Calculated properties

With r2SCAN ΔSCF on r2SCAN+rVV10 geometries, we obtain for a C atom (in a molecule with no bond to the surface; bonded to 3 H and C; one of 3 alike) of intact adsorbed dicobalt hexacarbonyl tert-butylacetylene on hydroxylated alpha-phase Al2O3 (0001) with 15.3 × 10¹⁴ bridging OH groups per cm² (adsorbate coverage of 0.73 per nm²) (remark: not checked against measurements) a core-level C 1s binding-energy shift (relative to C bonded to 3 H and C in gaseous CCTBA) of -1.00 eV, an initial-state part of the C 1s shift (relative to C bonded to 3 H and C in gaseous CCTBA) of -0.23 eV and a final-state (screening) part of the C 1s shift (relative to C bonded to 3 H and C in gaseous CCTBA) of -0.77 eV.
Calculations on a C atom (bonded to 3 H and N; the higher in binding energy of 2 such) of gaseous N,N'-dimethylacetamidine (HMe-amd) (free gas-phase molecule) with all-electron r2SCAN ΔSCF on r2SCAN+rVV10 geometries yield a ΔBE(C 1s) vs. gas-phase CH4 (reference C bonded to 4 H) of 0.58 eV.
With HSE06 ΔSCF on r2SCAN+rVV10 geometries, we obtain for a C atom (in C11H10Co2O5; bonded to O and Co, and to Hf of the surface) of the adsorbed product of the step CCTBA → CO* + C11H10Co2O5* (CCTBA dissociates at its Co-C bond) on bare monoclinic HfO2(-111) (coverage 0.76 per nm²) (remark: not checked against measurements; the product may have lower forms; less sure, as electrons probably drifted into a level that the hole pulls down) a core-level C 1s binding-energy shift (relative to C bonded to O and Co in gaseous CCTBA, a mean over 6 such atoms) of -0.83 eV.
With HSE06 ΔSCF, we obtain for a C atom (bonded to 4 Si at 1.87 to 2.01 Å; 2.9 Å from the defect's centre; 1.5 Å into the 4H-SiC from the interface at the Si face (0001) of 4H-SiC) at a C vacancy (charge 0; 3.8 Å into the 4H-SiC from the interface at the Si face (0001) of 4H-SiC) in a stack of 4H-SiC/SiO2 heterostructure formed on the polar faces (remark: atoms' shifts narrowly missed their lab check; one small model of the interface) a defect-induced shift in the C 1s binding energy of the same atom of 0.16 eV.
With RPBE ΔSCF on r2SCAN+rVV10 geometries, we obtain for a C atom (in C5H7O2; bonded to O and 2 C, and to Rh of the surface; one of 2 alike) of the adsorbed product of the step Cu(acac)2 → Cu(acac)* + acac* on clean (111) surface of rhodium (adsorbate coverage of 1.01 per nm²) (remark: not checked against measurements; the product may have lower forms) a XPS chemical shift of C 1s vs. C bonded to 4 H in CH4(g) (adsorbate-free surface work function added) of -0.87 eV.
Calculations on a C atom (in a molecule with no bond to the surface; bonded to O and 2 C; one of 2 alike) of intact adsorbed acetylacetone (enol) on amorphous SiO2 with 4.1 OH per nm² (coverage 0.69 per nm²) with PBEsol ΔSCF on r2SCAN+rVV10 geometries (remark: not checked against measurements; one small patch, and a learned potential made the glass; the surface is metastable, as it has a lower form) yield a ΔE_B(C 1s) relative to C bonded to O and 2 C in the free Hacac molecule, C–O 1.25 Å, C–C 1.43–1.50 Å of 0.00 eV.
Calculations on a C atom (bonded to 3 H and C; one of 4 alike) of intact adsorbed Hf(NEtMe)4 on bare TiN(100) (coverage 0.56 per nm²) with RPBE ΔSCF on r2SCAN+rVV10 geometries (remark: not checked against measurements; the hole is probably overscreened in this small cell; a charge-transfer final state, so the main line may lie higher) yield a core-level C 1s binding-energy shift (relative to C bonded to 3 H and C in gaseous Hf(NEtMe)4, after adding the adsorbate-free surface's work function) of -1.25 eV.
Calculations on a C atom (bonded to 2 H, N and C; C-N 1.46 Å, C-C 1.53 Å; one of 2 alike) of intact adsorbed Zr(NEtMe)4 on bare Si(100), with buckled dimers (p(2×2)) (coverage 0.42 per nm²) with PBEsol ΔSCF on r2SCAN+rVV10 geometries (remark: not checked against measurements; partly dissociated, with a bond stretched by over 18%) yield a ΔBE C 1s vs. C bonded to 2 H, N and C in Zr(NEtMe)4(g) of -0.19 eV.
Calculations on a C atom (bonded to 3 H and Si; one of 6 alike) of intact adsorbed SiMe3(NHSiMe3) on pristine InP(110) (adsorbate coverage of 0.68 per nm²) with PBEsol ΔSCF on r2SCAN+rVV10 geometries (remark: not checked against measurements) yield a core-level C 1s binding-energy shift (relative to C bonded to 3 H and Si in gaseous SiMe3(NHSiMe3)) of -0.01 eV.
Calculations on a C atom (in C2H5Al; bonded to 2 H, C and Al) of reacted AlEt3 (split into C2H5Al (on Ga and N) and 2 × C2H5 (on Ga)) on bare GaN(10-10) (coverage 1.01 per nm²) with HSE06 ΔSCF on r2SCAN+rVV10 geometries (remark: not checked against measurements; other products may be lower) yield a carbon 1s core-electron binding energy shift (ΔCEBE) from C bonded to 2 H, C and Al in an isolated Al(C₂H₅)₃ molecule of -0.11 eV.
With PBEsol ΔSCF on r2SCAN+rVV10 geometries, we obtain for a C atom (bonded to H and 2 C; C-C 1.39 to 1.41 Å; one of 2 alike) of adsorbed HfCp(NMe2)3 (with a ligand detached from its metal) on pristine AlN(10-10) (adsorbate coverage of 0.59 per nm²) (remark: not checked against measurements; partly dissociated, with a bond stretched by over 18%; at best metastable, as a reacted form is lower) a C 1s core-level shift (CLS) referenced to the C atom with H, 2 C and Hf neighbors in an isolated HfCp(NMe2)3 molecule of -0.60 eV.
With PBEsol ΔSCF on r2SCAN+rVV10 geometries, we obtain for a C atom (bonded to H and 2 C; one of 4 alike) of intact adsorbed benzotriazole on Ru(0001)-(2×2) with 0.25 ML of O in hcp sites (adsorbate coverage of 0.99 per nm²) (remark: not checked against measurements) a core-level C 1s binding-energy shift (relative to C bonded to H and 2 C in gaseous benzotriazole, a mean over 4 such atoms, after adding the adsorbate-free surface's work function) of -1.37 eV.
With PBEsol ΔSCF on r2SCAN+rVV10 geometries, we obtain for a C atom (bonded to 2 H, C and S) of intact adsorbed EtSH on clean (100) surface of copper (adsorbate coverage of 0.99 per nm²) (remark: not checked against measurements) a core-level C 1s binding-energy shift (relative to C bonded to 2 H, C and S in gaseous EtSH, after adding the adsorbate-free surface's work function) of -1.43 eV.
With RPBE ΔSCF on r2SCAN+rVV10 geometries, we obtain for a C atom (bonded to 2 H, N and C; one of 2 alike) of intact adsorbed trimethyl(pyrrolidino)silane on clean (110) surface of tungsten (adsorbate coverage of 0.88 per nm²) (remark: not checked against measurements) a core-level C 1s binding-energy shift (relative to C bonded to 2 H, N and C in gaseous SiMe3(NC4H8), after adding the adsorbate-free surface's work function) of -0.58 eV.
With RPBE ΔSCF on r2SCAN+rVV10 geometries, we obtain for a C atom (bonded to H, 2 C and Hf; one of 5 alike) of intact adsorbed HfCp(NMe2)3 on clean (111) surface of aluminum (adsorbate coverage of 0.91 per nm²) (remark: not checked against measurements; the hole is probably overscreened in this small cell; a charge-transfer final state, so the main line may lie higher) a core-level C 1s binding-energy shift (relative to C bonded to H, 2 C and Hf in gaseous HfCp(NMe2)3, after adding the adsorbate-free surface's work function) of -0.22 eV.
With r2SCAN ΔSCF on r2SCAN+rVV10 geometries, we obtain for a C atom (in C4H12N2Ti; bonded to 3 H and N; one of 4 alike) of the adsorbed product of the step Ti(NMe2)3* → Ti(NMe2)2* + NMe2* (earlier: Ti(NMe2)4 dissociates at its bond to NMe2) on clean (111) surface of iridium (adsorbate coverage of 0.98 per nm²) (remark: not checked against measurements; the product may have lower forms) a core-level C 1s binding-energy shift (relative to C bonded to 3 H and N in gaseous Ti(NMe2)4, a mean over 8 such atoms, after adding the adsorbate-free surface's work function) of 0.04 eV, an initial-state part of the C 1s shift (relative to C bonded to 3 H and N in gaseous Ti(NMe2)4, a mean over 8 such atoms, after adding the adsorbate-free surface's work function) of 2.14 eV and a final-state (screening) part of the C 1s shift (relative to C bonded to 3 H and N in gaseous Ti(NMe2)4, a mean over 8 such atoms, after adding the adsorbate-free surface's work function) of -2.10 eV.
Calculations on a C atom (in C11H20O2; bonded to 4 C; C-C 1.52 to 1.54 Å) of reacted 2,2,6,6-tetramethyl-3,5-heptanedione (enol) (inserted into a surface Si-N bond) on a-Si3N4 with 4.3 NH2/nm² and 4.3 NH/nm² (adsorbate coverage of 0.43 per nm²) with HSE06 ΔSCF on r2SCAN+rVV10 geometries (remark: not checked against measurements; one small patch, and a learned potential made the glass; the surface is metastable, as it has a lower form; other products may be lower) yield a core-level C 1s binding-energy shift (relative to C bonded to 4 C in gaseous Hthd, 1.51, 1.53, 1.54 and 1.54 Å from its heavy neighbours) of -1.28 eV.
Calculations on a C atom (bonded to 2 H, C and Ga; C-C 1.53 Å, C-Ga 1.98 Å; one of 2 alike) of intact adsorbed GaEt3 on monoclinic ZrO2(-111) hydroxylated to 4.5 bridged OH groups/nm² (adsorbate coverage of 0.75 per nm²) with HSE06 ΔSCF on r2SCAN+rVV10 geometries (remark: not checked against measurements; a bond of the surface opens) yield a C 1s binding energy shift referenced to C bonded to 2 H, C and Ga in gaseous triethylgallium of -1.49 eV.
Calculations on a C atom (in C3H9Si; bonded to 3 H and Si; one of 3 alike) of reacted SiMe3Cl (split into C3H9Si (on O) and Cl (on La)) on bare hexagonal La2O3(0001) surface (adsorbate coverage of 0.83 per nm²) with r2SCAN ΔSCF on r2SCAN+rVV10 geometries (remark: not checked against measurements; other products may be lower; a little less sure, as it converged slowly) yield a C 1s binding energy minus that of C bonded to 3 H and one Si in Si(CH3)3Cl gas of -1.17 eV and a final-state (screening) part of the C 1s shift relative to C bonded to 3 H and Si in gaseous SiMe3Cl of -1.11 eV.
With PBEsol ΔSCF on r2SCAN+rVV10 geometries, we obtain for a C atom (in C6H16N2Zr; bonded to 3 H and C; one of 2 alike) of the adsorbed product of the step O-H* + O-Zr(NEtMe)3* → (O)2Zr(NEtMe)2* + HNEtMe (earlier: Zr(NEtMe)4 binds at O-H and loses NEtMe as HNEtMe) on amorphous InGaZnO4 with 6.9 OH groups/nm² (adsorbate coverage of 0.86 per nm²) (remark: not checked against measurements; one small patch, and a learned potential made the glass; the surface is metastable, as it has a lower form; the product may have lower forms) a shift in C 1s core-electron binding energy from that of C bonded to 3 H and C in gas-phase Zr(NEtMe)4 of -0.97 eV.
Calculations on a C atom (in C5MoO5; bonded to O, and to 3 Pt of the surface) of reacted Mo(CO)6 (split into C5MoO5 (on Pt) and CO (on Pt)) on clean (111) surface of platinum (adsorbate coverage of 0.94 per nm²) with RPBE ΔSCF on r2SCAN+rVV10 geometries (remark: not checked against measurements; other products may be lower) yield a C 1s core-level shift (work function of the adsorbate-free surface added) with respect to C bound to O and Mo in gaseous molybdenum hexacarbonyl of -1.80 eV.
With PBEsol ΔSCF on r2SCAN+rVV10 geometries, we obtain for a C atom (bonded to 3 H and O; one of 3 alike) of intact adsorbed Si(nPr)(OMe)3 on clean (110) surface of molybdenum (adsorbate coverage of 0.65 per nm²) (remark: not checked against measurements; at best metastable, as a reacted form is lower) a core-level C 1s binding-energy shift (relative to C bonded to 3 H and O in gaseous Si(nPr)(OMe)3, a mean over 3 such atoms, after adding the adsorbate-free surface's work function) of -0.77 eV.
With r2SCAN ΔSCF on r2SCAN+rVV10 geometries, we obtain for a C atom (bonded to O and Ni) of intact adsorbed Ni(CO)4 on clean NiSi(010) surface (indexed in Pnma with b as the shortest axis) (adsorbate coverage of 0.89 per nm²) (remark: not checked against measurements; the thin slab distorts; the surface is metastable, as it has a lower form; partly dissociated, with a bond stretched by over 18%; at best metastable, as a reacted form is lower) a C 1s BE shift (adsorbate-free surface WF added, ref. C bound to O and Ni in Ni(CO)4 gas) of -2.90 eV, an initial-state part of the C 1s shift (relative to C bonded to O and Ni in gaseous Ni(CO)4, after adding the adsorbate-free surface's work function) of 0.20 eV and a final-state (screening) part of the C 1s shift (relative to C bonded to O and Ni in gaseous Ni(CO)4, after adding the adsorbate-free surface's work function) of -3.10 eV.
With r2SCAN ΔSCF on r2SCAN+rVV10 geometries, we obtain for a C atom (in C2H6GaO; bonded to 3 H and O) of the adsorbed product of the step O-GaMe2* + N2O → O-GaMe(OMe)* + N2 (earlier: GaMe3 binds at O-H and loses Me as CH4) on hydroxylated β-Ga2O3(010), with 5.8 terminal OH and 5.8 bridging OH per nm² (coverage 0.73 per nm²) (remark: not checked against measurements; the product may have lower forms) a C 1s core-level shift (CLS) referenced to C with 3 H and one Ga as bonded neighbors in the free TMGa molecule of 1.77 eV, an initial-state C 1s CLS vs. C bonded to 3 H and Ga in gas-phase GaMe3 of 2.35 eV and a screening (final-state) component of the C 1s XPS shift relative to C bonded to 3 H and Ga in free Ga(CH3)3 molecules of -0.58 eV.